Simulation summary

Q: What does rev-vdW-DF2 give for the surface reaction HCOOH_ads → HCO_ads + OH_ads over Rh(111) (remark: this method missed its lab check)?
A: The forward barrier E_a,fwd, referenced to the adsorbed reactant is 0.52 eV and the saddle-point energy with respect to the gaseous reactant is -0.22 eV.

Q: What does transition-state theory on rev-vdW-DF2 with r2SCAN+rVV10's prefactor give for a single iridium adatom on the bare NiSi(010) surface indexed in the Pnma setting with b as the smallest lattice parameter (remark: the same calculation in r2SCAN+rVV10 missed its lab check on barriers; the adatom is metastable, as it's lower once it enters or rearranges the surface; probably depends on the cell's size; the thin slab distorts; the surface is metastable, as it has a lower form)?
A: The hopping rate per path in the easiest direction at 25 °C is 2e-15 s⁻¹, the hopping rate per path in the easiest direction at 100 °C is 6e-10 s⁻¹, the hopping rate per path in the easiest direction at 250 °C is 0.0011 s⁻¹ and the hopping rate per path in the easiest direction at 400 °C is 3.1 s⁻¹.

Task: estimate the HSE06 on r2SCAN geometries result for an O atom (neighbours Zn at 2.04 Å (which has 5 O), In at 2.10 Å (5 O), In at 2.15 Å (6 O); 3.18 Å from the defect) at an O vacancy (charge +1; the missing O was bonded to 2 In and 1 Zn; nearest metals Zn at 1.7 Å, In at 2.1 Å, In at 2.1 Å, Zn at 2.9 Å and Zn at 3.2 Å) in non-crystalline In-Zn oxide of metal composition In:Zn = 1:2 (remark: not checked against measurements; a learned potential made the glass; this form is never the stable one in HSE06).
Answer: ¹⁷O Fermi contact term -30.5 MHz, smallest-magnitude principal component of the oxygen-17 hyperfine interaction -17.1 MHz, ¹⁷O hyperfine principal value (intermediate in magnitude) -17.4 MHz and largest-magnitude principal value of the ¹⁷O hyperfine tensor -56.9 MHz

Task: estimate the transition-state theory on rev-vdW-DF2//r2SCAN+rVV10 result for the reaction Ru(EtCp)(dmpd) → Ru(EtCp)* + dmpd* (Ru(EtCp)(dmpd) = (2,4-dimethylpentadienyl)(ethylcyclopentadienyl)ruthenium) at a full inhibitor layer of aniline (bound by aniline → C6H6N* + ½ H2; 4.5 per nm²) on clean (100)-oriented TiN surface (cell footprint 1.78 nm², gas pressure set to 10 Pa) (remark: not checked against measurements; a surface atom is drawn up, over an unknown barrier; from a constrained structure, not a true saddle; its electronic state is in doubt; with estimated vibrations).
Answer: log10[k(250 °C)/s⁻¹] for the adsorbed precursor state reacting -49.9

Q: What does DD-r2SCAN give for V_C in diamond (C) (ground-state structure at each charge state q)?
A: The lowest eigenvalue of the elastic dipole tensor in charge state +1, with the Fermi level at the VBM (positive for lattice expansion) is -0.5 eV, the intermediate principal value of the elastic dipole tensor (positive = expansive) for charge state +1, Fermi level at the VBM is -0.1 eV and the largest principal elastic dipole component, q = +1, Fermi level referenced to and set at the VBM (positive sign for lattice dilation) is 7.5 eV.

Task: estimate the CCSD(T)//ωB97X-D3(BJ) result for the gas-phase dissociation ZnH(OEt) → ZnH + OEt (remark: not checked against measurements; a structure keeps a stray imaginary mode).
Answer: bond dissociation energy at 0 K 3.93 eV

Task: estimate the HSE06 on r2SCAN+rVV10 geometries result for AlN (wurtzite), Mg content 16.7% and Hf content 16.7% of cation sites ((0001) film, biaxial strain ε = -2%, one quasi-random cation arrangement in an Al32Mg8Hf8N48 cell) (remark: this method missed its lab check).
Answer: calculated VBM–CBM gap (counting any defect levels) 3.38 eV

Q: What does RPBE//rev-vdW-DF2 give for the reaction CpH* → (Cp)* + H* on Si-terminated PtSi(011) (axes b < a < c) (remark: not checked against measurements)?
A: The reaction energy at infinite separation of the adsorbed species is 0.28 eV.

Task: estimate the r2SCAN+rVV10 result for anatase TiO2 with 2 Zn for Ti and 2 O vacancies in 8 formula units (lowest arrangement found, stress-free) (remark: this method missed its lab check; the rutile cell is probably only metastable; the anatase cell is probably only metastable; the anatase cell is partly reconstructed; these methods wrongly put other TiO2 phases below rutile).
Answer: relative phase energy E − E(rutile) -153.5 meV per formula unit

Q: What does r²SCAN give for the C_O–F_O complex in monoclinic O2Zr in P21/c (O site (4 × Zr, 2.15–2.27 Å) + O site (3 × Zr, 2.05–2.16 Å), q = -1)?
A: The O Bader charge (mean of 3 atoms, 3.1 Å from defect centre) is -1.31 e, the Bader charge on a single Zr atom at 3.1 Å from the defect centre is 2.51 e, the Bader charge on a single Zr atom at 3.3 Å from the defect centre is 2.66 e, the Bader charge on a single O atom at 3.3 Å from the defect centre is -1.35 e, the Bader charge on a single O atom at 4.0 Å from the defect centre is -1.36 e and the Bader charge on a single O atom at 4.6 Å from the defect centre is -1.31 e.

Task: estimate the r2SCAN-D4/SMD//B3LYP-D4 result for hydrolytic Si–O bond scission by H3O⁺ in aqueous acid for silicon oxynitride modeled as the SiF3-OSi(NH2)3 cluster (3 extra explicit H2O, [etchant] = 1 M, associative pathway) (remark: this method missed its lab check; the change with temperature is unreliable).
Answer: per-bond log10 TST rate (rate in s⁻¹) for 1 M etchant at T = 80 °C 8.2 and per-bond log10 TST rate (rate in s⁻¹) for 1 M etchant at T = 160 °C 9.2

Q: What does ωB97M-V//ωB97X-D3(BJ) give for gas-phase fragmentation of the TaOF2⁻ anion to F⁻ and neutral TaOF (remark: not checked against measurements; spin-contaminated)?
A: The 0 K dissociation energy is 5.15 eV.

Q: What does RPBE-D3//r2SCAN+rVV10 give for RuCp2 adsorbed on a free monolayer of MoS2 (coverage 0.72 × 10¹⁴ cm⁻², molecular state) (remark: not checked against measurements)?
A: The E_ads (negative for stable adsorption) is -0.46 eV.

Task: estimate the rev-vdW-DF2 result for an ordered monolayer of the phosphonic acid C12H11O3P (R-PO(OH)2 → RPO3H* + ½ H2, R = biphenyl-4-yl) on pristine Cu(100) (surface density 3.94 molecules per nm², 2 in each cell) (remark: this kind of calculation missed its lab check; such changes were mostly too negative).
Answer: coating-induced work function change -1.72 eV

Task: estimate the HSE result for free-standing single layer of 1T-HfS2 with one adsorbed platinum atom (remark: such sites, shapes and spins missed their lab check).
Answer: total magnetic moment (spin only) in charge state +2 0.0 Bohr magnetons, nearest-neighbor Pt–S distance in charge state +2 2.12 Å, height of the Pt atom above the outermost atomic plane (q = +2) 0.40 Å, Bader net charge on platinum in charge state +2 -0.06 e, total magnetic moment (spin only) in charge state +1 1 Bohr magnetons and nearest-neighbor Pt–S distance in charge state +1 2.26 Å

Q: What does HSE give for Re_Ga in wurtzite GaN (ground-state structure at each charge state q) (remark: not checked against measurements)?
A: The formation energy change ΔE_form of the defect in charge state 0 for a -1.5% hydrostatic change in cell volume is 79 meV, the formation energy change ΔE_form of the defect in charge state 0 for a +1.5% hydrostatic change in cell volume is -77 meV, the formation energy at -2% (001) biaxial strain relative to the unstrained crystal, q = 0 is 246 meV, the formation energy at +2% (001) biaxial strain relative to the unstrained crystal, q = 0 is -232 meV, the strain-induced shift in formation energy for the lowest-energy defect orientation, uniaxial stress along [100], -1% strain, q = 0 is 40 meV and the strain-induced shift in formation energy for the lowest-energy defect orientation, uniaxial stress along [100], +1% strain, q = 0 is -42 meV.

Q: What does r²SCAN give for an In atom (bonded to 6 O; 3.77 Å from the defect) at an O vacancy holding one H (charge +1; as H on metal; the missing O was bonded to 2 Ga and 1 Zn; nearest metals Ga at 1.8 Å, Ga at 2.0 Å, Zn at 2.7 Å, Zn at 2.9 Å and Zn at 3.2 Å) in a-InGaZnO4 model prepared by cooling at 3 K/ps (remark: such values missed their lab check, which had only other elements; a learned potential made the glass)?
A: The quadrupole coupling constant C_Q of ¹¹⁵In is -200 MHz and the asymmetry parameter η of the electric field gradient tensor is 0.67.

Task: estimate the ωB97M(2)//PBE0-D3(BJ) result for the gas-phase reaction ZnH(NMe2) → Zn(NMe2) + H.
Answer: BDE at 298 K 344.6 kJ/mol

Task: estimate the B2GP-PLYP-D3(BJ)//ωB97X-D3(BJ) result for gaseous SiF2 (name: silicon difluoride) (remark: not checked against measurements).
Answer: EA_vert 0.13 eV and vertical detachment energy of the anion 0.44 eV

Task: estimate the rev-vdW-DF2 result for the reaction RuCp2* + O* → Ru(Cp)* + cyclo[CH(O)CHCHCHCH]* on Ru(0001) (remark: this method puts whole depositions too far uphill).
Answer: reaction energy at infinite separation of the adsorbed species -0.83 eV

Q: What does ωB97X-D3(BJ) give for the gas-phase IrCl3···BH3 adduct formed prior to ligand exchange to IrHCl2 and BH2Cl (spin multiplicity 3)?
A: The relative entropy at 298 K and 1 bar (vs. separated reactants) is -151.7 J/(mol K), the Ir–B bond length (additional bond between the reactants) is 2.09 Å, the MBO of the extra Ir–B bond between the two reactants is 0.80, the Σq_Hirshfeld (atoms of reactant 1) is -0.01 e and the α minus β electron population on the first reactant's atoms is 2.00.

Q: What does HSE give for Mn on Si's site in beta-Si3N4 in P63/m (charge -1, spin 2, about Cs symmetry, nucleus: Mn with 4 N at 1.85 to 1.93 Å, part of the defect and with the most spin) (remark: transition-metal guests' couplings missed their lab check; the orbital term is left out, and may be large)?
A: The ⁵⁵Mn Fermi contact parameter is -106 MHz and the ⁵⁵Mn dipolar HFC constant (A∥ − A_iso)/2 is -29.7 MHz.

Q: What does r2SCAN+rVV10 give for a shorted capacitor of polar (Pca21) Hf0.5Zr0.5O2 (001) between VO2-ended SrVO3(001) electrodes (8 cation planes thick, ordered alloy, cubic perovskite SrVO3 strained to fit the film, abrupt single-domain model, polarization counted from cubic fluorite) (remark: not checked against measurements)?
A: The lower principal misfit strain in the electrode fitted to the film (+ tensile, − compressive) is -6.8 % and the higher principal misfit strain in the electrode fitted to the film (+ tensile, − compressive) is -2.9 %.

Task: estimate the r2SCAN + a Boltzmann size-effect model result for Cu2TiAl in Fm-3m ((111) top surface, current along [10-1], single crystal with fully diffuse surfaces) (remark: not checked against measurements; its bulk resistivity comes from a calculation that missed its lab check).
Answer: 295 K resistivity of a 5 nm-thick film 29.3 μΩ-cm, 295 K resistivity of a 10 nm-thick film 22.0 μΩ-cm and 295 K resistivity of a 20 nm-thick film 18.4 μΩ-cm

Q: What does GGA-PBEsol give for Y,Ge-codoped t-Hf0.5Zr0.5O2 (P42/nmc) with 12.5% Y and 6.25% Ge on the cation sublattice and 3.12% of O sites vacant for charge compensation (stress-free, Hf13Zr13Y4Ge2O62 SQS supercell, one configuration) (remark: the same calculation in r2SCAN+rVV10 missed its lab check)?
A: The mean static relative permittivity at constant strain is 37.0, the minimum principal static dielectric constant (clamped, constant strain) is 33.5, the intermediate principal value of the clamped static dielectric tensor is 36.5 and the highest principal static k value at fixed strain is 41.1.

Q: What does DD-RSH-CAM give for Sn-site Er in rutile tin dioxide in P42/mnm, tetragonal?
A: The shortest Er–O bond length, q = +1 is 2.08 Å, the off-center displacement of Er (charge state +1) is 0.40 Å, the shortest Er–O bond length, q = 0 is 2.13 Å, the off-center displacement of Er (charge state 0) is 0.17 Å, the shortest Er–O bond length, q = -1 is 2.20 Å and the off-center displacement of Er (charge state -1) is 0.00 Å.

Task: estimate the rev-vdW-DF2 result for CH2 adsorbed on Mo(110) precovered with 7.1 CH3 per nm² (1.12 nm² cell) (remark: this method missed its lab check on clean surfaces; the layer rearranges into a higher form than its reference, and a lower one may exist).
Answer: ΔE_form (ref. CH4(g) and H2(g)) 0.77 eV and ΔΔE_ads vs. clean surface (positive = weaker binding) 0.53 eV

Task: estimate the PBEsol (partly with r2SCAN force constants) + T-matrix and Boltzmann transport result for Zn_Be in wurtzite BeO (isotropic average, with 1e20 neutral defects per cm³) (remark: the same calculation in r2SCAN missed its lab check).
Answer: reduction in lattice thermal conductivity at room temperature 52 % and increase in inverse thermal conductivity at room temperature 2.9 m K/kW

Q: What does RPBE on r2SCAN geometries give for an additional indium atom in the amorphous Ti37Al27C36 matrix (starting positions at the largest voids, after relaxation, mean over sites) (remark: the same calculation in r2SCAN missed its lab check; a learned potential made the glass; other atoms move most in some hops; single hops understate the barrier to diffusion)?
A: The energy barrier of the most facile single hop is 1.18 eV and the solution energy at the transition state of the lowest-barrier hop (bulk In reference) is 2.51 eV.

Q: What does GGA-PBEsol give for Ga3Nb in I4/mmm?
A: The unit cell dimension a is 3.774 Å and the cell parameter along the c axis is 8.679 Å.
Experiment gives it a = 3.79, c = 8.731 Å (D022).

Task: estimate the HSE result for C on N's site in Si2N2O in Cmc21 (charge 0, spin 1/2, about C1 symmetry, nucleus: N with 3 Si at 1.72 to 1.73 Å, 2.82 Å from the atom with the most spin).
Answer: nitrogen-14 hyperfine interaction tensor eigenvalue closest to zero 5.52 MHz, principal component of A(¹⁴N) with the second-largest magnitude 5.57 MHz, principal ¹⁴N hyperfine coupling constant of largest magnitude 10.4 MHz and part of the ¹⁴N hyperfine constant a_iso due to core-electron spin polarization -1.38 MHz

Q: What does DFT-LDA give for polar orthorhombic Hf0.5Zr0.5O2 (space group Pca2₁) ((111) film, -3% biaxial strain, Hf16Zr16O64 SQS cell, single domain, axis 1 = long axis, axis 3 ∥ P (fluorite reference)) (remark: not checked against measurements)?
A: The piezoelectric tensor element e33 is -2.56 C/m², the piezoelectric tensor element e31 is -0.93 C/m², the piezoelectric tensor element e32 is -1.84 C/m², the piezoelectric tensor element e15 is -0.09 C/m² and the piezoelectric tensor element e24 is 0.82 C/m².